Compound; Symmetry; Functional; Formation energy from the elements [eV/atom]
MgZn3Te4; P-43m; r²SCAN; -0.68